First-principles data

- layered hexagonal (held flat) GaN with Zn on 16.7% of the cation sites and Si on 16.7% of the cation sites, stress-free, one quasi-random Ga32Zn8Si8N48 cell: HSE06 on r²SCAN+rVV10 geometries (remark: not checked against measurements) energy relative to the wurtzite phase 484.3 meV per formula unit
- zb-AlN:Yb with Yb on 8.33% of cation sites, relaxed lattice parameters and positions (zero stress), one Al44Yb4N48 SQS, no configurational averaging: HSE06 on r²SCAN+rVV10 geometries (remark: not checked against measurements) energy relative to the wurtzite phase 65.2 meV per formula unit
- zinc blende ZnO with In on 4.17% of the cation sites and compensating vacancies on 2.08% of the cation sites, stress-free, one quasi-random Zn45In2O48 cell: r²SCAN (remark: not checked against measurements) energy relative to the wurtzite phase 19.7 meV per formula unit
- AlN, layered hexagonal, buckling suppressed by constraint, cation-site dopants Zn (4.17%) and V (2.08%), relaxed lattice parameters and positions (zero stress), one Al45Zn2VN48 SQS, no configurational averaging: HSE06 on r²SCAN+rVV10 geometries (remark: not checked against measurements) energy relative to the wurtzite phase 209.0 meV per formula unit
- rock-salt ZnO doped with 8.33 at.% Ca (cation basis), relaxed lattice parameters and positions (zero stress), one Zn44Ca4O48 SQS, no configurational averaging: LDA (remark: the same calculation in r2SCAN+rVV10 missed its lab check) energy relative to the wurtzite phase 164.5 meV per formula unit
- O-substituted zinc blende Al0.83Sc0.17N, 6.25% on anion sites, with 2.08% of cation sites vacant to compensate, relaxed lattice parameters and positions (zero stress), one Al39Sc8N45O3 SQS, no configurational averaging: r²SCAN+rVV10 (remark: not checked against measurements) energy relative to the wurtzite phase 73.5 meV per formula unit
- rs-GaN with 16.7 cation% Zn and 16.7 cation% Ti, relaxed lattice parameters and positions (zero stress), one Ga32Zn8Ti8N48 SQS, no configurational averaging: r²SCAN+rVV10 (remark: this method missed its lab check) energy relative to the wurtzite phase 574.1 meV per formula unit
- layered hexagonal (held flat) GaN with Mg on 4.17% of the cation sites and Hf on 4.17% of the cation sites, stress-free, one quasi-random Ga44Mg2Hf2N48 cell: r²SCAN (remark: not checked against measurements) energy relative to the wurtzite phase 423.5 meV per formula unit
- zinc-blende phase of AlN in which magnesium substitutes for 4.17% of the cations and oxygen for 4.17% of the anions, relaxed lattice parameters and positions (zero stress), one Al46Mg2N46O2 SQS, no configurational averaging: LDA (remark: not checked against measurements) energy relative to the wurtzite phase 47.4 meV per formula unit
- zb-Al0.83Sc0.17N:In with In on 16.7% of cation sites, relaxed lattice parameters and positions (zero stress), one Al32Sc8In8N48 SQS, no configurational averaging: GGA-PBEsol (remark: not checked against measurements) energy relative to the wurtzite phase 54.1 meV per formula unit
- rock-salt AlN doped with 25 at.% In (cation basis), relaxed lattice parameters and positions (zero stress), one Al36In12N48 SQS, no configurational averaging: GGA-PBEsol (remark: the same calculation in r2SCAN+rVV10 missed its lab check) energy relative to the wurtzite phase 445.3 meV per formula unit
- rock-salt AlN doped with 8.33 at.% B (cation basis), relaxed lattice parameters and positions (zero stress), one Al44B4N48 SQS, no configurational averaging: r²SCAN+rVV10 (remark: this method missed its lab check) energy relative to the wurtzite phase 388.7 meV per formula unit